Computed values

When W_In in tetragonal ordered In0.5Al0.5P (space group P-4m2) is calculated with r2SCAN with HSE06 band edges, the ZPL energy for hole capture by the 0 charge state is 1.41 eV, the lattice relaxation energy for hole capture by the 0 charge state is 0.09 eV and the spectral width of the emission at T = 300 K (h⁺ capture, initial q = 0) is 0.16 eV.
When Br on Sb's site in zinc-blende GaSb (space group F-43m) is calculated with r2SCAN+rVV10 with HSE06 band edges (remark: an unsure finite-size correction), the ZPL energy for hole capture by the +1 charge state is 0.47 eV, the lattice relaxation energy for hole capture by the +1 charge state is 0.15 eV, the mean phonon energy Eph for capture of a hole by the +1 charge state is 18 meV, the lower bound on the HR factor for hole capture at charge +1 is 8.6, the ΔEb (classical, nonradiative hole capture, q = +1) is 0.17 eV and the spectral width of the emission at T = 300 K (h⁺ capture, initial q = +1) is 0.21 eV.
We ran r2SCAN with HSE06 band edges on vanadium (V, which isn't a vacancy) on Pb's site in Pb2ZrTiO6 (space group R3m) (on the 3a site with 9 O neighbours at a mean 2.77 Å) (remark: this method missed its lab check on levels) and found that its ZPL energy for hole capture by the +1 charge state is 1.94 eV, its lattice relaxation energy for hole capture by the +1 charge state is 1.32 eV, its mean phonon energy Eph for capture of a hole by the +1 charge state is 50 meV and its ΔEb (classical, nonradiative hole capture, q = +1) is 0.07 eV.
When Ba_B in monoclinic Al7BN8 (space group Cm) (alloy with an ordered atomic arrangement) is calculated with r2SCAN with HSE06 band edges + a polaron self-interaction correction (remark: not converged with the cell's size; this method missed its lab check on levels), the zero-phonon line (ZPL) for electron capture at q = 0 is 3.88 eV, the lattice reorganization energy λ (e⁻ capture, initial q = 0) is 0.78 eV, the average vibrational quantum for electron capture by a centre of charge 0 is 77 meV, the Huang–Rhys factor S (lower bound, electron capture, q = 0) is 10.2, the classical barrier for nonradiative electron capture in the 0 charge state is 3.05 eV and the emission linewidth at 300 K for electron capture by the 0 charge state is 0.61 eV.
We ran HSE06 on Pb_Ga in luzonite Ga0.75Al0.25As (alloy with an ordered atomic arrangement) (remark: this method missed its lab check on levels) and found that its ZPL energy for hole capture by the 0 charge state is 1.35 eV, its lattice relaxation energy for hole capture by the 0 charge state is 0.18 eV, its mean phonon energy Eph for capture of a hole by the 0 charge state is 26 meV, its lower bound on the HR factor for hole capture at charge 0 is 7.0, its ΔEb (classical, nonradiative hole capture, q = 0) is 1.90 eV and its emission peak energy for radiative hole capture in charge state 0 is 1.17 eV.
When Re_Al in CuAu-ordered Ga0.5Al0.5As (space group P-4m2) (alloy with an ordered atomic arrangement) is calculated with r2SCAN with HSE06 band edges, the zero-phonon line (ZPL) for electron capture at q = +1 is 1.26 eV, the lattice reorganization energy λ (e⁻ capture, initial q = +1) is 0.09 eV and the emission linewidth at 300 K for electron capture by the +1 charge state is 0.16 eV.
When Bi_Zn in cubic zinc telluride (space group F-43m) is calculated with HSE06, the ZPL energy for hole capture by the 0 charge state is 1.51 eV, the lattice relaxation energy for hole capture by the 0 charge state is 0.49 eV, the mean phonon energy Eph for capture of a hole by the 0 charge state is 10 meV, the lower bound on the HR factor for hole capture at charge 0 is 50.0, the ΔEb (classical, nonradiative hole capture, q = 0) is 0.54 eV and the emission peak energy for radiative hole capture in charge state 0 is 1.03 eV.
When I_Te in 2H-molybdenum ditelluride is calculated with r2SCAN+rVV10 with HSE06 band edges (remark: this method missed its lab check on levels), the ZPL energy for hole capture by the 0 charge state is 1.01 eV, the lattice relaxation energy for hole capture by the 0 charge state is 0.18 eV, the mean phonon energy Eph for capture of a hole by the 0 charge state is 19 meV, the lower bound on the HR factor for hole capture at charge 0 is 9.4, the ΔEb (classical, nonradiative hole capture, q = 0) is 0.95 eV and the spectral width of the emission at T = 300 K (h⁺ capture, initial q = 0) is 0.23 eV.
When I_As in cubic boron arsenide is calculated with r2SCAN with HSE06 band edges, the zero-phonon line (ZPL) for electron capture at q = +2 is 0.94 eV.
We ran r2SCAN+rVV10 with HSE06 band edges on Si on Se's site in MgZnSe2 (space group P-4m2) (an ordered alloy) and found that its ZPL energy for hole capture by the -1 charge state is 1.78 eV, its lattice relaxation energy for hole capture by the -1 charge state is 0.49 eV, its mean phonon energy Eph for capture of a hole by the -1 charge state is 26 meV, its lower bound on the HR factor for hole capture at charge -1 is 18.6, its ΔEb (classical, nonradiative hole capture, q = -1) is 0.84 eV and its spectral width of the emission at T = 300 K (h⁺ capture, initial q = -1) is 0.39 eV.
When Ce_Ga in cubic gallium(III) phosphide is calculated with r2SCAN with HSE06 band edges (remark: not checked against measurements), the zero-phonon line (ZPL) for electron capture at q = +1 is 1.71 eV, the lattice reorganization energy λ (e⁻ capture, initial q = +1) is 0.10 eV and the emission linewidth at 300 K for electron capture by the +1 charge state is 0.17 eV.
When Re_Cd in zinc-blende cadmium sulphide is calculated with r2SCAN with HSE06 band edges, the zero-phonon line (ZPL) for electron capture at q = +2 is 1.06 eV, the lattice reorganization energy λ (e⁻ capture, initial q = +2) is 0.26 eV, the average vibrational quantum for electron capture by a centre of charge +2 is 26 meV, the Huang–Rhys factor S (lower bound, electron capture, q = +2) is 9.8, the classical barrier for nonradiative electron capture in the +2 charge state is 0.62 eV and the emission linewidth at 300 K for electron capture by the +2 charge state is 0.28 eV.